First-principles data

- ordered In0.75Ga0.25Se (Cm, #8), 2D sheet, thickness of 2 layers: PBE+D4 (remark: doubtful) ionization energy 5.57 eV
- Bi3SbS2Te4 (Cm, #8), (010) surface plane, film 6.3 angstroms in thickness: BLYP ionization energy 4.52 eV
- thenardite (Na2SO4) (Fddd), (010) surface, 12.2 Å film: PBEsol ionization energy 6.42 eV
- 3C-AlN, (110) surface plane, film 6.2 angstroms in thickness: HSE06@PBE ionization energy 6.64 eV [measured: AlN (P63mc): ionisation energy 9.5 eV (air-exposed epitaxial film, unchanged after sputter and anneal, synchrotron ARUPS)]
- KMgAs (P4/nmm, #129), (100) surface plane, film 11.4 angstroms in thickness: RPBE ionization energy 3.23 eV
- GaAlAsSb (P3m1, #156), (11-20) surface plane, film 8.5 angstroms in thickness: HSE06 ionization energy 5.46 eV
- MoSSe (P-3m1, #164), 2D sheet, thickness of 2 layers: PBE (remark: doubtful) ionization energy 5.86 eV
- BiSbBr6, 2D sheet: PBE ionization energy 6.87 eV
- monoclinic GaAlO3, (001) surface plane, film 22.2 angstroms in thickness: PBE ionization energy 6.78 eV
- zinc-blende AlP (F-43m), (110) surface, 7.8 Å film: PBEsol ionization energy 5.77 eV
- zinc-blende CdSe (F-43m), (110) surface, 6.6 Å film: WC ionization energy 5.69 eV [measured: CdSe (phase not stated): ionisation energy 6.62 eV (single crystal, (110) face, 1x1 surface)]
- tetragonal perovskite BaPbO3, (100) surface plane, film 9.0 angstroms in thickness: PBE+D3 ionization energy 5.97 eV
- Al8Te4Se3S, 2D sheet: r2SCAN (remark: doubtful) ionization energy 5.50 eV
- corundum-type Ti2O3 (R-3c, #167), (0001) surface plane, film 7.0 angstroms in thickness: r2SCAN ionization energy 3.36 eV
- WSSe (P-3m1, #164), 2D sheet, 1-layer slab: PBEsol (remark: doubtful) ionization energy 5.70 eV
- BN (Fmm2, #42), 2D sheet, 1-layer slab: r2SCAN ionization energy 6.05 eV